First-principles data

Cr3Te4 (#148) by SevenNet-0 (machine-learned potential) → heat of formation -0.2 eV/atom
NiCo2CuAl4 (#166) by HSE06 (remark: doubtful: it includes the strain energy of another functional's geometry) → heat of formation -0.4 eV/atom
ordered Cs0.5Rb0.5CaBi (#99) by r2SCAN → heat of formation -0.9 eV/atom
Hf2MnPt9 (#123) by rSCAN (remark: doubtful: it includes the strain energy of another functional's geometry) → heat of formation -1.0 eV/atom
Ni3Al3Si (R-3m) by HSE06 → heat of formation -0.6 eV/atom
Ta6WMo5 (#71) by HSE06 → heat of formation -0.2 eV/atom
C2H6Mg (#14) by optB88-vdW (remark: doubtful: it includes the strain energy of another functional's geometry) → heat of formation -0.1 eV/atom
MoCoPt6 (#123) by PBEsol (remark: not the ground state) → heat of formation -0.1 eV/atom
BaPdS3 (#194) by N12 → heat of formation -0.8 eV/atom
MoPt7 (#187) by MS-B86bl → heat of formation -0.1 eV/atom
CuAgSbO3 (#7) by PBEsol → heat of formation -0.8 eV/atom
Ir4HgAl3 (#123) by r2SCAN → heat of formation -0.6 eV/atom
MoPtSe2Te2 (P-3m1) by vdW-DF-cx (remark: doubtful: it includes the strain energy of another functional's geometry) → heat of formation -0.2 eV/atom
Sn3PtS2Se6 (#10) by rev-vdW-DF2 → heat of formation -0.4 eV/atom
double perovskite Ba2LuRuO6, initially P-1 by MACE-MPA-0 (machine-learned potential) (remark: not the ground state) → heat of formation -2.6 eV/atom
LaMgBi2 (#139) by HSE06 → heat of formation -0.7 eV/atom
SrAg3 (R-3m) by LDA → heat of formation -0.1 eV/atom
Cs2NiBrCl5 (I4mm) by MS0 (remark: doubtful: it includes the strain energy of another functional's geometry) → heat of formation -1.3 eV/atom
Pb3ZrTi2O9 (Cm) by LDA (remark: doubtful: it includes the strain energy of another functional's geometry) → heat of formation -2.7 eV/atom
NbRu (#129) by PBEsol → heat of formation -0.1 eV/atom
RuRhAl (Cmcm) by r²SCAN+rVV10 (remark: doubtful: it includes the strain energy of another functional's geometry) → heat of formation -0.3 eV/atom
Hg2ZnS3 (#164) by HSE06 (remark: doubtful: it includes the strain energy of another functional's geometry) → heat of formation -0.2 eV/atom
ordered InTe0.5Se0.5 (#156) by r²SCAN+D3(BJ) → heat of formation -0.5 eV/atom
CoPtPd2Si4 (#6) by r2SCAN → heat of formation -0.5 eV/atom
ordered Sn0.25Ge0.375Si0.375 (#38) by AM05 → heat of formation 0.1 eV/atom
LaY3Zn3Ga (R-3m), R-3m order with 25% unlike pairs by SevenNet-0 (machine-learned potential) → heat of formation -0.4 eV/atom
MgZrRuRh (P-42m) by PBEsol → heat of formation -0.5 eV/atom
Li2Sn3GeTe6 (C2/m) by vdW-DF-cx (remark: doubtful: it includes the strain energy of another functional's geometry) → heat of formation -0.4 eV/atom
Mn2Ni5Co (P3m1) by SevenNet-l3i5 (machine-learned potential) → heat of formation 0.1 eV/atom
Hf2SnSe4Te2 (#12) by r²SCAN+rVV10 (remark: doubtful: it includes the strain energy of another functional's geometry) → heat of formation -1.0 eV/atom
SrIrAlO6 (#163) by PBEsol → heat of formation -1.8 eV/atom
Ca3Zn2As4 (#12) by PET-OMat-S (machine-learned potential) → heat of formation -0.8 eV/atom